First-principles data

Calculations on aqueous [Co(NH3)4(OH)(H2O)]²⁺ (octahedral, singlet) with ωB97M-V/SMD//B3LYP-D4 with no outer waters yield a lowest Wiberg bond order from Co to ammonia of 0.36, a highest Wiberg bond order from Co to ammonia of 0.47, a Wiberg index for the cobalt–hydroxide bond of 0.48 and a Wiberg bond index (WBI) of the Co–water bond of 0.26.